DFT results

Task: estimate the DFT (PBEsol) result for monoclinic As2BaO8Pt (C2/m) (remark: doubtful).
Answer: mean electron effective mass 1.37 electron masses

Task: estimate the DFT (PBEsol) result for cubic ordered Sn0.125Si0.875C (F-43m).
Answer: mean electron effective mass 0.38 electron masses